Calculated properties

| Crystal | Space group | System | Method | Calculated energy band gap [eV] | experimental value |
|---|---|---|---|---|---|
| sinoite (Si₂N₂O) | - | (100) in-plane biaxial strain of +1.6%, no out-of-plane cell relaxation | DD-r2SCANH | 7.89 | - |
| Ga₃InP₃As | Cm | - | DFT-LDA | 0.99 | - |
| La₂Mg | P4/mmm | - | r2SCAN+SOC | 0.00 | - |
| BN | Fmm2 | +1% biaxial strain in the (010) plane | DFT-LDA | 3.16 | unstrained BN (h-BN, P63/mmc): band gap = 6.1 eV |